First-principles data

alpha-alumina, Ca–Cu defect pair (Ca_Al–Cu_i), charge +2, spin 1, about C1 symmetry, nucleus: Cu with 6 O at 1.87 to 1.92 Å and 1 Al at 2.27 Å, part of the defect and with the most spin | DD-PBE0 on HSE06 geometries | net spin on the atom (in its Voronoi cell) 1.046 electrons
β-silicon nitride (space group P63/m, #176), vanadium-on-Si substitution, charge -2, spin 3/2, about Cs symmetry, nucleus: Si with 4 N at 1.64 to 1.75 Å, 3.14 Å from the atom with the most spin | HSE06 (remark: the isotropic part lacks core polarization) | isotropic ²⁹Si hyperfine coupling a -6.55 MHz | axial ²⁹Si hyperfine coupling b (A∥ = a + 2b) 0.48 MHz
baddeleyite-type hafnium oxide, Te-on-O substitution, charge +1, spin 1/2, on the O site with 3 Hf at a mean 2.08 Å, about C1 symmetry, nucleus: O with 3 Hf at 2.05 to 2.16 Å, 3.18 Å from the atom with the most spin | r2SCAN on HSE06 geometries (remark: this charge is never the stable one; in a test radical the isotropic part was over 25% off the all-electron value) | isotropic ¹⁷O hyperfine coupling a -11.1 MHz | axial ¹⁷O hyperfine coupling b (A∥ = a + 2b) -3.60 MHz
reaction Pt(acac)2(g) → Pt(s) + 3 C2H4(g) + 4 CO(g) + H2(g), acac: acetylacetonate | ωB97M(2) with measured sublimation enthalpies (remark: the same calculation in ωB97M-V missed its lab check) | reaction enthalpy at 298 K 3.61 eV